Compound & Symmetry & System & Method & Remark & Result \\
\hline
Al8SbAs7 & #216 & Ar interstitial (Ar_i), ordered alloy & r²SCAN & - & net atomic charge of Ar from Bader analysis, defect charge state 0 -0.23 e \\
inverse spinel Zn2SnO4 & #91 & Ar interstitial (Ar_i) & r²SCAN & the guest may have taken a host atom's site & net atomic charge of Ar from Bader analysis, defect charge state +2 -0.01 e \\
MgAl2O4 spinel & Fd-3m & interstitial Ar & r²SCAN & - & net atomic charge of Ar from Bader analysis, defect charge state +2 -0.09 e; net atomic charge of Ar from Bader analysis, defect charge state +1 -0.09 e; net atomic charge of Ar from Bader analysis, defect charge state 0 -0.10 e \\